Compound; Space group; System; Method; Result
KScSe₂; P3̄m1, #164; -; PBEsol; volume 25.6 Å³ per atom
Li2SrSe2; P-3m1; (11-20) surface, 8.6 Å film; HSE06; calculated smallest direct gap 3.537 eV
AlIn₄GaP₄As₂; Cm, #8; -; r2SCAN; "hole mass (harmonic mean over directions) 0.176 m_e; energy of mixing from In5GaP4As2 and Al5GaP4As2 in the Cm structure 17.57 meV/atom"
TiAl2; I41/amd; Pd substituting for Al (next to 8 Al and 4 Ti), 1 in 16; HSEsol; density of states within about 0.4 eV of the Fermi level 0.338 states/eV per atom